According to r2SCAN ΔSCF on r2SCAN+rVV10 geometries, a surface Zr atom (bonded to 6 O, and to O of the adsorbate; 1.3 Å below the adsorbate-free surface's top heavy atom; one of 2 alike) beside reacted acetic acid (split into C2H3O2 (on Zr) and H (on O)) on clean monoclinic ZrO₂(-111) slab (θ = 0.75 nm⁻²) (remark: its lab check passed, but had no case like this; other products may be lower; less sure for a transition metal in a compound) has a Zr 3d5/2 core-level shift with respect to the substrate line of 0.09 eV, an initial-state Zr 3d5/2 chemical shift referenced to the substrate signal of 0.01 eV and a final-state term of ΔE_B(Zr 3d5/2) relative to the substrate peak of 0.08 eV.